Calculated properties

Crystal & System & Functional & Remark & Harmonic wavenumber [1/cm] & Morse estimate of the anharmonic vibrational wave number [1/cm] & Harmonic freq. (deuterated, H → D) [1/cm] \\
\hline
α-cristobalite SiO₂(101) with a single-silanol density of 4.9 nm⁻² & band of the O-H stretch of OH bonded to Si (one mode per cell) at the reacting site before the step O-SiMe3* + HfCl4 → O-HfCl3* + SiMe3Cl (earlier: SiMe3(NMe2) binds at O-H and loses NMe2 as HNMe2), 1.6 nm² surface cell & r2SCAN+rVV10 & such values missed their lab check in r2SCAN+rVV10 & 3783 & 3594 & 2755 \\